Crystal	Symmetry	Method	C<sub>44</sub> [GPa]	ν<sub>VRH</sub>
Sb<sub>2</sub>Te<sub>3</sub> (diantimony tritelluride)	R-3m, #166	PET-OMAD-S+D3(BJ) (machine-learned potential)	39.40	0.308